formula; symmetry; method; highest polar LO phonon frequency [1/cm]
Ba3ThSe7; Imm2; r²SCAN and r²SCAN+rVV10; 275
Na2MnCl4; Pbam; r²SCAN+U and HSE06; 285
Ag2CuAlO4; P2/m; r²SCAN and HSE06; 644
Mg7FeSi4O16; P-1; r²SCAN+U and HSE06; 1068
BaDy2PdO5; P4/mbm; r²SCAN; 711
LiAg3O2; Ibam; r²SCAN; 533
Sr2RhF7; P2_1/c; r²SCAN; 574
WMoO4; Cmmm; PBEsol+U; 725
Ba2B2O5; P-1; r²SCAN; 1470
Ag2ZrTeO6; R-3; r²SCAN; 773
LiSrAl3N4; P-1; r²SCAN; 871
ilmenite-type ZnGeO3; -; r²SCAN; 709
La2CF2; P-3m1; r²SCAN; 503
Cs2SiAs2; Ibam; r²SCAN and r²SCAN+rVV10; 395
Pd2AuF6; C2/m; r²SCAN+rVV10 and HSE06; 598
InGaN2; I-42d; r²SCAN; 670
KOH; P2_1/c; r²SCAN; 3596
Li3(TeO3)(OH); P2_1/m; r²SCAN and r²SCAN+rVV10; 3783
YRhTeO6; P-31c; r²SCAN; 714
CaY2O4; Fd-3m; r²SCAN; 588
BaSrHfZrO6; P2_1; r²SCAN; 810
Ba2Bi2O2Se3; C2/m; r²SCAN and r²SCAN+rVV10; 569
Fe(CO3)(O2); P1; r²SCAN+U+rVV10 and HSE06; 1578
Sr3ZnCoO6; C2/c; r²SCAN+U and PBEsol+U; 609
spinel CdMn2O4; -; r²SCAN+U and HSE06; 702
Li8NbO6; P-1; r²SCAN and HSE06; 800
YBiOS2; P4/nmm; r²SCAN and r²SCAN+rVV10; 576
Ga2Ti2O7; P2_1/c; r²SCAN; 1019
BaCu2GeS4; P3_121; r²SCAN; 401
SrCaAl2Si2N6; P1; r²SCAN; 1043
BiRhTe; P2_13; r²SCAN; 209
Te2SO4F6; P2_12_12_1; r²SCAN; 1157